First-principles data

Mg5Zn2 (space group C2/c) by r2SCAN -> unscreened plasma frequency 5.07 eV, Fermi-surface rms average of vF 7.59 ×10⁵ m/s, figure of merit ρ0λ 15.8 ×10⁻¹⁶ Ω m², minimum plasma frequency 4.81 eV, ωp,max 5.38 eV, figure of merit ρλ along the optimal transport axis 14.4 ×10⁻¹⁶ Ω m²
C14H5AsO5S2W (space group P-1) by r²SCAN+rVV10 -> arsenic 4s occupation number per atom 1.4, centroid of the occupied As 4s PDOS (E_VBM = 0) -11.28 eV, arsenic 4p occupation number per atom 2.9, centroid of the occupied As 4p PDOS (E_VBM = 0) -3.83 eV, oxygen 2p occupation number per atom 4.4, centroid of the occupied O 2p PDOS (E_VBM = 0) -7.10 eV
Fe5NiSi2 (space group P-4m2) by r2SCAN -> L* 78, CIELAB red-green coordinate a* 2, color parameter b* 0.00, colour coordinate C* (CIELAB) 2
davidlloydite (Zn3(AsO4)2·4H2O) by r2SCAN -> ⟨V_Bader⟩(Zn) 10.0 Å^3, ⟨V_Bader⟩(H) 1.7 Å^3, ⟨V_Bader⟩(As) 7.5 Å^3, ⟨V_Bader⟩(O) 15.4 Å^3
Cu3InSn4Sr2 (space group P-4m2) by r2SCAN -> R(450 nm) 52 %, R(550 nm) 53 %, R(633 nm) 48 %, R(650 nm) 48 %
Mo2RhV5 (space group I4/mmm) by r2SCAN -> DOS(EF) 0.54 per eV per atom
BiHfSn (space group P4/nmm) by r²SCAN+rVV10 -> R(450 nm) 51 %, R(550 nm) 49 %, R(633 nm) 49 %, R(650 nm) 49 %
Cl8CsPaRb2 (space group P2/m) by r²SCAN+rVV10 -> ΔHf -2.21 eV/atom
CNiZr2 (space group Cmcm) by r2SCAN -> small-sphere absorption in water over the 400–700 nm range 14 μm²/μm³, small-sphere absorption in water over the 700–1350 nm range 5.7 μm²/μm³
CaPd4B (space group Pnma) by r2SCAN -> modulus of the boron nuclear quadrupole coupling e²Qq/h 0.638 MHz, max. NQR freq. (B) 0.341 MHz
Cr2RhIr (space group Pmmm) by r2SCAN -> distance between the nearest chromium and iridium atoms 2.66 Å, distance between the nearest chromium and rhodium atoms 2.67 Å
ordered K0.5Na0.5BeF3 (space group C2/c) by r2SCAN -> energy separation ΔE to the next valence band 0.00 eV